SrGe2 (Pnma); Boltzmann equation in r²SCAN; relative coherence contribution to the lattice thermal conductivity at room temperature (r2SCAN): 11.73 %; κ$_{L}$,max/κ$_{L}$,min at room temperature (r2SCAN, BTE): 1.25; smallest principal value of the lattice thermal conductivity tensor at room temperature from the Boltzmann transport equation with r²SCAN: 0.99 W/m·K; r2SCAN average phonon linewidth-to-frequency ratio at room temperature: 2.3 %; r2SCAN BTE lattice thermal conductivity at room temperature, averaged over x, y and z: 1.12 W/m·K
LuYO$_{2}$(O$_{2}$) (Cm, #8); Boltzmann equation in r²SCAN; relative coherence contribution to the lattice thermal conductivity at room temperature (r2SCAN): 1.01 %; κ$_{L}$,max/κ$_{L}$,min at room temperature (r2SCAN, BTE): 1.43; smallest principal value of the lattice thermal conductivity tensor at room temperature from the Boltzmann transport equation with r²SCAN: 12.52 W/m·K; r2SCAN average phonon linewidth-to-frequency ratio at room temperature: 1.2 %; r2SCAN BTE lattice thermal conductivity at room temperature, averaged over x, y and z: 15.72 W/m·K